Computed values

According to HSE06 on r2SCAN geometries, an O atom (bonded to 2 In and 1 Ga; 1.75 Å from the defect) at interstitial H (charge -1; as a hydroxyl; nearest metals Zn at 2.3 Å, Ga at 2.3 Å, In at 2.6 Å, In at 2.8 Å and In at 2.8 Å) in low-density amorphous InGaZnO4 (4.75 g/cm³) (remark: such values missed their lab check; a learned potential made the glass; it may ionize in a larger cell; metals trap two of the electrons, and in HSE06 such forms are almost never as stable as charge +1; includes a lasting rearrangement of the glass) has a ¹⁷O quadrupolar coupling constant C_Q of 4.47 MHz.